* titanium-doped tetragonal-phase ZrO2 (P42/nmc), doping level 12.5% of cation sites, epitaxial constraint: polar phase (001), biaxial strain 0%, orientation of lowest energy for this phase, 1 SQS, Zr28Ti4O64: r²SCAN+rVV10 (remark: the tetragonal cell is distorted, and is tetragonal only on average) effective coordination number of Ti 4.8, mean bond length of Ti 1.915 Å, effective coordination number of Zr 6.3, mean bond length of Zr 2.132 Å, effective coordination number of O 3.0, mean bond length of O 2.097 Å
* 4H-SiC, pair made of a F-on-C substitution and a missing C atom, 4H polytype, charge -1, on the C site with 4 Si at 1.89 Å, atom: C with 4 Si at 1.85 to 2.20 Å, 2.8 Å from the defect: PBEsol ΔSCF on r²SCAN geometries (remark: such values missed their lab check) core-level C 1s binding-energy shift (relative to the same site in the perfect crystal) -0.80 eV, core-level C 1s binding-energy shift (relative to the mean over C's sites in the perfect crystal) -0.83 eV
* the reaction CCHCO* → CHC* + CO* on Mo(110): non-spin-polarized r²SCAN+rVV10//rev-vdW-DF2 in VASP (remark: the same calculation in rev-vdW-DF2 missed its lab check; these minima needn't be the lowest) forward barrier from the local minimum just before the transition state 0.753 eV, reverse barrier from the local minimum just after the transition state 1.050 eV
* polar orthorhombic HfO2 (space group Pca2_1) with 6.25% of the cations replaced by Gd and 6.25% by Nb, stress-free, single Hf28Gd2Nb2O64 special quasirandom structure, collective polarization reversal through the Pbcm intermediate with oxygen crossing the cation planes: r²SCAN+rVV10 (remark: not checked against measurements) switching barrier 152.8 meV per formula unit, energy of the reversed state relative to the start, with the dopants left in place 1.5 meV per formula unit, spontaneous polarization (half the charge switched along c) 67.5 μC/cm²
* an extra C atom in amorphous TiSi, mean over cells, without zero-point energy: PBEsol on rescaled r²SCAN geometries (remark: not checked against measurements; a learned potential made the glass) solution energy at the most stable site (per atom, from diamond) -0.70 eV
* amorphous Si3N4 with 4.3 NH2 and 4.3 NH per nm², Hf atom (bonded to 4 O, and to 2 N of the surface) of intact adsorbed Hf(OMe)4, coverage 0.86 per nm²: PBEsol ΔSCF on r²SCAN+rVV10 geometries (remark: its lab check passed, but had no case like this; one small patch, and a learned potential made the glass; the surface is metastable, as it has a lower form; its calibration, in a metal, may not carry over; less sure for a transition metal in a compound) core-level Hf 4f7/2 binding energy (from the vacuum level of the adsorbate-free surface, calibrated to one measured line) 20.01 eV
* amorphous HfO2 with 6.7 OH per nm², reaction [C2H5O]* + HfCl4 → Cl* + [C2H5O]HfCl3 at a full inhibitor layer of ethanol (bound by EtOH + OH* → C2H5O* + H2O; 5.9 per nm²), less one molecule per cell,, 1.19 nm² cell, gas at 10 Pa: transition-state theory on rev-vdW-DF2//r²SCAN+rVV10 (remark: not checked against measurements; from a constrained structure, not a true saddle; in the adsorbed product the ligand only bridges to the surface; one patch of a glass that a learned potential made; the top may be a constrained point on the way into the layer; with estimated vibrations) log10 of the reverse rate constant in s⁻¹ (250 °C) 3.9
* amorphous InGaZnO4 quenched at 3 K/ps, O atom (bonded to 2 Ga and 1 Zn; 3.11 Å from the defect) at interstitial H (charge -1; as H on metal; nearest metals Zn at 1.7 Å, In at 1.8 Å, In at 2.8 Å, Ga at 3.3 Å and Zn at 3.5 Å): LAK on r²SCAN geometries (remark: such values missed their lab check; a learned potential made the glass; usually not the lowest form at this charge) quadrupole coupling C_Q of ¹⁷O 4.37 MHz
* gaseous WCl2(OH), name: dichloro(hydroxo)tungsten: ωB97X-D3(BJ) W-Cl distance (center to ligand) 2.269 Å, W-O distance 1.879 Å, Cl-W-Cl angle 123 degrees, Cl-W-O angle 118 degrees
* clean TiSi2(001) with the C54 structure, MoO2Cl2 adsorbed on a full inhibitor layer of pyridine (bound by pyridine → C5H4N* + H*; 3.8 per nm²), less one molecule per cell,, cell footprint 1.57 nm², gas pressure set to 10 Pa: transition-state theory on rev-vdW-DF2//r²SCAN+rVV10 (remark: not checked against measurements; the slab has a lower form; with estimated vibrations) log10 of the equilibrium fractional coverage by the intact molecule, ignoring reactions (400 °C) -3.4
* Mo native oxide, modeled as a-MoO3 with 4.1 OH/nm², MoOCl4 adsorbed, supercell area of 1.46 nm²: transition-state theory on r²SCAN+rVV10 (remark: not checked against measurements; one patch of a glass that a learned potential made) Arrhenius activation energy of molecular desorption (250 °C) 0.84 eV, log10 of the prefactor of molecular desorption in s⁻¹ (250 °C) 17.1, log10 of the rate constant of molecular desorption in s⁻¹ (150 °C) 7.1, log10 of the rate constant of molecular desorption in s⁻¹ (250 °C) 9.0, log10 of the rate constant of molecular desorption in s⁻¹ (350 °C) 10.3, log10 of the rate constant of molecular desorption in s⁻¹ (450 °C) 11.2
* gas-phase reaction SiH3N(C(CH3)(NCH3))(CH3) → SiH3NC(CH3)(NCH3) + CH3: PBE0-D3(BJ) (remark: not checked against measurements; a species has a lower, rearranged form) reaction enthalpy at 298 K 338.2 kJ/mol, reaction entropy at 298 K and 1 bar 180 J/(mol K)
* clean CoSi2(111) with the surface stacking sequence Si/Co/Si, N atom (bonded to 2 H and N) of intact adsorbed N2H4, surface coverage 0.91 nm⁻²: r²SCAN on r²SCAN+rVV10 geometries Bader charge of N (ground state) -0.76 e, Bader charge of N (with the core hole, counting its charge) -0.93 e, adsorbate's gain of Bader electrons with the core hole (which overstates the charge transfer) 0.51
* the gas-phase insertion SiH2Cl2 + SiF2 → SiH2ClSiClF2: PW6B95-D3(BJ)//ωB97X-D3(BJ) reaction enthalpy at 298 K -126.8 kJ/mol
* alpha-Al2O3 (R-3c), C-on-O substitution, charge -1, spin 1/2, about C2 symmetry, nucleus: O with 4 Al at 1.86 to 1.94 Å, 2.9 Å from the atom with the most spin, mean of 2 alike: DD-PBE0 on HSE06 geometries isotropic ¹⁷O hyperfine coupling a -10.6 MHz, axial ¹⁷O hyperfine coupling b (A∥ = a + 2b) -2.56 MHz, quadrupole coupling eQVzz/h of ¹⁷O 2.23 MHz, net spin on the atom (in its Voronoi cell) 0.016 electrons
* formation of atomic boron and hexafluoroacetylacetonate from BOC(CF3)(CHC(CF3)(O)) on Rh(211) (all species adsorbed), hfac: hexafluoroacetylacetonate: optB88-vdW//rev-vdW-DF2 (remark: not checked against measurements) reaction energy (each species adsorbed separately) 0.62 eV
* HCOO* dissociation to CO2* + H* at the (110) surface of tungsten: r²SCAN+rVV10//rev-vdW-DF2 (remark: the same calculation in rev-vdW-DF2 missed its lab check) activation barrier from the adsorbed reactant 0.68 eV
* gaseous Sn(NMe2)2, name: bis(dimethylamido)tin: ωB97M-V without VV10//ωB97X-D3(BJ) (remark: not checked against measurements) mean static electronic polarizability 17.5 Å³
* Mn at the (11-22)[1-100] symmetric tilt grain boundary in hcp Ru, 1.06 solute atoms per nm²: RPBE (remark: the same calculation in r2SCAN missed its lab check; the functionals disagree on the sign) segregation energy from its most stable site in bulk Ru (negative if bound) (most stable site) -0.08 eV
* amorphous SiO2 with a methylated surface, used as a model of SiOCH, having 2.8 Si-CH3 and 1.4 OH per square nanometer, reaction C5H9O2* + H* → tBuCOOH at a full inhibitor layer of pivalic acid (bound by tBuCOOH + OH* → C5H9O2* + H2O; 0.7 per nm²), supercell area of 1.45 nm²: rev-vdW-DF2//r²SCAN+rVV10 (remark: r2SCAN+rVV10 missed its lab check on layers' densities and losses; a lower path may exist; one patch of a glass that a learned potential made; the products lie above the transition state; the saddle may be that of another motion; the slab may have a lower form) activation barrier 0.85 eV
* clean (100)-oriented TiN surface, surface Ti atom (bonded to 5 N, and to S of the adsorbate; 0.1 Å below the adsorbate-free surface's top heavy atom) beside intact adsorbed EtSH, surface coverage 0.86 nm⁻²: r²SCAN ΔSCF on r²SCAN+rVV10 geometries (remark: its lab check passed, but had no case like this; its calibration, in a metal, may not carry over) core-level Ti 2p3/2 binding energy (from the Fermi level, calibrated to one measured line) 454.81 eV
* aqueous cleavage of the B-O bond of B(OH)2-OSi(OH)3 (a cluster model of borosilicate glass) by two HF, associative mechanism, 3 additional explicit waters, preformed etchant complex at 1 mol/L: r²SCAN-D4/SMD//B3LYP-D4 (remark: this method missed its lab check) Gibbs energy of the reactant complex relative to the separated reactants (25 °C) 10.9 kJ/mol, Gibbs energy of the first transition state relative to the separated reactants (B-F forms and H transfer, 25 °C) 38.5 kJ/mol, Gibbs energy of the first intermediate relative to the separated reactants (adduct, 25 °C) 5.1 kJ/mol, Gibbs energy of the second transition state relative to the separated reactants (H transfer, 25 °C) 18.6 kJ/mol, Gibbs energy of the second intermediate relative to the separated reactants (adduct, 25 °C) 2.8 kJ/mol, Gibbs energy of the third transition state relative to the separated reactants (B-O breaks and 3 H transfers, 25 °C) 35.9 kJ/mol
* gaseous WF6(NHMe2), name: (dimethylamine)hexafluorotungsten: B2GP-PLYP-D3(BJ)//ωB97X-D3(BJ) (remark: not checked against measurements) vertical ionization energy 11.83 eV, adiabatic ionization energy (the cation is in loosely held pieces) 8.55 eV, vertical electron affinity 1.52 eV, adiabatic electron affinity (the anion is in loosely held pieces) 2.60 eV, anion vertical detachment energy (the anion is in loosely held pieces) 3.71 eV
* vapor-phase conversion of Ni(PF3)3 into NiH(SiHCl2)(PF3)3 via SiH2Cl2 oxidative addition: collision-limit rate theory on PBE0-D3(BJ)//ωB97X-D3(BJ) (remark: the same calculation in ωB97M-V missed its lab check on rates; no saddle was found, and the real rate may be far lower; may be far slower at low pressure; the bond is only partly broken in the product) log10 of an upper bound on the rate constant in cm³ molecule⁻¹ s⁻¹ (100 °C, high-pressure limit) -9.6, log10 of an upper bound on the rate constant in cm³ molecule⁻¹ s⁻¹ (200 °C, high-pressure limit) -9.6, log10 of an upper bound on the rate constant in cm³ molecule⁻¹ s⁻¹ (300 °C, high-pressure limit) -9.6, log10 of an upper bound on the rate constant in cm³ molecule⁻¹ s⁻¹ (400 °C, high-pressure limit) -9.9